{"formula": "amorphous indium gallium zinc oxide with an atomic ratio of In:Ga:Zn = 10:1:1", "case": "In atom (bonded to 4 O; to 5 O without the defect; 2.46 Å from the defect) at an O vacancy (charge 0; the missing O was bonded to 2 In, 1 Ga and 1 Zn; nearest metals In at 1.4 Å, Ga at 1.7 Å, In at 2.5 Å, Zn at 2.6 Å and In at 3.5 Å)", "xc": "LAK on r2SCAN geometries", "remark": "such values missed their lab check, which had only other elements; a learned potential made the glass", "¹¹⁵In quadrupole coupling C_Q (eQV_zz/h) [MHz]": -195}
{"formula": "amorphous indium-zinc oxide (5:1 In:Zn)", "case": "In atom (bonded to 4 O at 2.03 to 2.11 Å), quenched structure 6, no defects", "xc": "r2SCAN with semicore states", "remark": "such values missed their lab check, which had only other elements; a learned potential made the glass", "¹¹⁵In quadrupole coupling C_Q (eQV_zz/h) [MHz]": 225}
{"formula": "amorphous indium-zinc oxide (2:1 In:Zn)", "case": "In atom (bonded to 5 O at 2.08 to 2.25 Å), quenched structure 6, no defects", "xc": "r2SCAN with semicore states", "remark": "such values missed their lab check, which had only other elements; a learned potential made the glass; the sign means little, as η is near 1", "¹¹⁵In quadrupole coupling C_Q (eQV_zz/h) [MHz]": 241}
{"formula": "amorphous-phase In2O3", "case": "In atom (bonded to 5 O at 2.05 to 2.30 Å), quenched structure 5, no defects", "xc": "LAK on r2SCAN geometries", "remark": "such values missed their lab check, which had only other elements; a learned potential made the glass", "¹¹⁵In quadrupole coupling C_Q (eQV_zz/h) [MHz]": 255}
{"formula": "amorphous In-Ga-Zn oxide (In:Ga:Zn = 1:4:1)", "case": "In atom (with a share of the trapped electrons; neighbours O at 2.03, 2.14 and 2.19 Å; nearest metal Ga at 2.53 Å; 3.4 Å from the defect) at interstitial H (charge -1; as a hydroxyl; nearest metals Ga at 2.5 Å, Ga at 2.7 Å, In at 2.7 Å, In at 2.7 Å and Zn at 2.8 Å)", "xc": "r²SCAN", "remark": "such values missed their lab check, which had only other elements; a learned potential made the glass; metals trap two of the electrons, and in HSE06 such forms are almost never as stable as charge +1; includes a lasting rearrangement of the glass", "¹¹⁵In quadrupole coupling C_Q (eQV_zz/h) [MHz]": -414, "electric-field-gradient (EFG) asymmetry η": 0.71}
{"formula": "amorphous indium gallium zinc oxide with an atomic ratio of In:Ga:Zn = 3:2:1", "case": "In atom (bonded to 5 O at 2.08 to 2.27 Å), quenched structure 5, no defects", "xc": "r2SCAN with semicore states", "remark": "such values missed their lab check, which had only other elements; a learned potential made the glass", "¹¹⁵In quadrupole coupling C_Q (eQV_zz/h) [MHz]": 314}
{"formula": "amorphous indium-zinc oxide (1:2 In:Zn)", "case": "In atom (bonded to 6 O; 3.47 Å from the defect) at an O vacancy (charge +2; the missing O was bonded to 3 In and 1 Zn; nearest metals In at 2.2 Å, Zn at 2.2 Å, In at 2.5 Å, In at 2.5 Å and Zn at 3.2 Å)", "xc": "HSE06 on r2SCAN geometries", "remark": "such values missed their lab check, which had only other elements; a learned potential made the glass; includes a lasting rearrangement of the glass", "¹¹⁵In quadrupole coupling C_Q (eQV_zz/h) [MHz]": -153}
{"formula": "amorphous In-Ga oxide (In:Ga = 1:2)", "case": "In atom (bonded to 6 O; to 5 O without the defect; 3.69 Å from the defect) at an O vacancy holding two H (charge 0; as two H on metals; the missing O was bonded to 1 In and 2 Ga; nearest metals Ga at 2.0 Å, Ga at 2.2 Å, In at 2.3 Å, Ga at 2.8 Å and Ga at 3.5 Å)", "xc": "HSE06 on r2SCAN geometries", "remark": "such values missed their lab check, which had only other elements; a learned potential made the glass", "¹¹⁵In quadrupole coupling C_Q (eQV_zz/h) [MHz]": 301}
{"formula": "amorphous In-Zn oxide (In:Zn = 1:1)", "case": "In atom (bonded to 5 O; 3.05 Å from the defect) at an O vacancy (charge 0; the missing O was bonded to 3 In and 1 Zn; nearest metals Zn at 1.6 Å, In at 2.0 Å, In at 2.0 Å, In at 2.9 Å and In at 3.1 Å)", "xc": "LAK on r2SCAN geometries", "remark": "such values missed their lab check, which had only other elements; a learned potential made the glass", "¹¹⁵In quadrupole coupling C_Q (eQV_zz/h) [MHz]": -88}
{"formula": "amorphous indium-gallium oxide (3:1 In:Ga)", "case": "In atom (bonded to 5 O; 3.76 Å from the defect) at interstitial H (charge -1; as H on metal; nearest metals In at 1.8 Å, In at 2.1 Å, In at 2.3 Å, In at 2.8 Å and In at 3.5 Å)", "xc": "LAK on r2SCAN geometries", "remark": "such values missed their lab check, which had only other elements; a learned potential made the glass; usually not the lowest form at this charge", "¹¹⁵In quadrupole coupling C_Q (eQV_zz/h) [MHz]": 205}
{"formula": "amorphous InGaZnO4 with a low mass density of 5.53 g cm⁻³", "case": "In atom (bonded to 5 O; 2.97 Å from the defect) at an O vacancy with one H 2.5 Å away (charge -1; as H on metal; the missing O was bonded to 4 In; the metals nearest to the vacant site are In at 1.9 Å, In at 2.0 Å, In at 2.5 Å, In at 2.7 Å and Ga at 3.6 Å)", "xc": "r²SCAN", "remark": "such values missed their lab check, which had only other elements; a learned potential made the glass; metals trap two of the electrons, and in HSE06 such forms are almost never as stable as charge +1; includes a lasting rearrangement of the glass; the sign means little, as η is near 1", "¹¹⁵In quadrupole coupling C_Q (eQV_zz/h) [MHz]": -290, "electric-field-gradient (EFG) asymmetry η": 0.99}
{"formula": "amorphous indium-zinc oxide (1:3 In:Zn)", "case": "In atom (bonded to 4 O at 2.04 to 2.08 Å), quenched structure 5, no defects", "xc": "r2SCAN with semicore states", "remark": "such values missed their lab check, which had only other elements; a learned potential made the glass", "¹¹⁵In quadrupole coupling C_Q (eQV_zz/h) [MHz]": -225}